Calculated properties

ordered Mg0.25Zn0.75O (R3m) by HSE06 hybrid DFT => lattice contribution to the a-axis thermal conductivity at room temperature (HSE06 + BTE) 40.88 W m⁻¹ K⁻¹, κL along b at room temperature (BTE, HSE06) 40.88 W m⁻¹ K⁻¹, phonon thermal conductivity along c at room temperature from Boltzmann transport calculations with the HSE06 hybrid functional 29.21 W m⁻¹ K⁻¹, cutoff MFP giving half of the total lattice thermal conductivity at room temperature by the BTE with the HSE06 hybrid functional 93.5 nm, orientation-averaged phonon thermal conductivity at room temperature excluding phonon-isotope scattering (BTE with the HSE06 hybrid functional) 40.08 W m⁻¹ K⁻¹, four-phonon scattering fraction for heat-carrying phonons at room temperature (BTE, HSE06) 8.0 %
NiCoV4O12 (C2) by r2SCAN+U => shear elastic modulus 34 GPa, Young's modulus 88 GPa
ordered Sr0.5Ca0.5F2 (Cmc21) by HSE06 hybrid DFT => calculated lowest direct bandgap 8.25 eV
Ti4NiC2 (Cmcm), (011) facet, nonmagnetic calculation by r2SCAN meta-GGA => surface energy σ 2.50 J m-2
Nb6GaSn (Pm-3) by r2SCAN+rVV10, from the Fermi surface => mean free-carrier plasma frequency ωpl 3.74 eV
BiRhO3 (Pnma) by phonons at Γ and the response to a field (r2SCAN) => effective phonon energy for polar optical scattering 32 meV
TiMo7 (P4/mmm) by r2SCAN meta-GGA => mass per unit volume 9.57 g/cm³, energy above the convex hull of competing phases 5 meV per atom, atomization energy per atom 5.60 eV per atom, N(EF) 0.49 per eV per atom
Sr12Al14O33 (I-4) by HSE06 hybrid DFT => calculated lowest direct bandgap 2.84 eV, calculated band gap including spin-orbit coupling 2.83 eV
AgGaTeSe (Cc), temperature: 300 by r2SCAN meta-GGA => c-axis κ_lat at room temperature from first-principles Boltzmann transport (r²SCAN) 1.00 W m⁻¹ K⁻¹
AuInSe2 (I-42m) by HSE06 hybrid DFT => birefringence Δn (λ = 248 nm, HSE06 bands) 0.414, real part of the complex refractive index at 248 nm from HSE06 bands 2.92
Hf2Pt3 (I4/mmm) by r2SCAN meta-GGA => shear elastic modulus 69 GPa, Young's modulus 186 GPa
magnesium metagermanate ilmenite, temperature: 300 by HSE06 hybrid DFT => lattice thermal conductivity (LTC) along the highest-LTC direction, HSE06-BTE, 300 K 17.52 W m⁻¹ K⁻¹, orientation-averaged phonon thermal conductivity at room temperature excluding phonon-isotope scattering (BTE with the HSE06 hybrid functional) 16.77 W m⁻¹ K⁻¹, four-phonon scattering fraction for heat-carrying phonons at room temperature (BTE, HSE06) 2.9 %, cutoff MFP giving half of the total lattice thermal conductivity at room temperature by the BTE with the HSE06 hybrid functional 63.0 nm, lattice contribution to the a-axis thermal conductivity at room temperature (HSE06 + BTE) 17.52 W m⁻¹ K⁻¹, κL along b at room temperature (BTE, HSE06) 17.52 W m⁻¹ K⁻¹
CdGaSbTe (Pmn21), gap: HSE06, wavelength: 589, thickness: 500 by r2SCAN with independent particles and HSE06's gap, where absorption reaches 1 per μm => photon energy at which the absorption coefficient reaches 1 μm⁻¹ 1.08 eV
ordered ZnSe0.75S0.25 (P-43m), temperature: 300, grain: 20 by r2SCAN+rVV10 => largest eigenvalue of κ_lat (r2SCAN, phonon BTE, T = 300 K) 17.98 W m⁻¹ K⁻¹, average lattice thermal conductivity κL at room temperature without isotope scattering (Boltzmann transport equation, r2SCAN) 18.69 W m⁻¹ K⁻¹, four-phonon contribution to the total scattering rate of heat-carrying phonons at room temperature (BTE, r2SCAN) 15.0 %, phonon mean free path at which the normalized cumulative κL reaches 0.5 (BTE with r2SCAN, T = 300 K) 278.2 nm, κL along a at room temperature (BTE, r2SCAN) 17.98 W m⁻¹ K⁻¹, component of the lattice thermal conductivity tensor along b at room temperature (DFT-r2SCAN, BTE) 17.98 W m⁻¹ K⁻¹
Sr6HfO8 (Fm-3m) by DD-RSH-CAM with spin-orbit coupling => calculated minimum direct energy gap less the fundamental gap with the dielectric-dependent range-separated hybrid DD-RSH-CAM 0.00 eV
Ba2ZnTeO6 (C2/m) by r2SCAN meta-GGA => shear elastic modulus 52 GPa, Young's modulus 136 GPa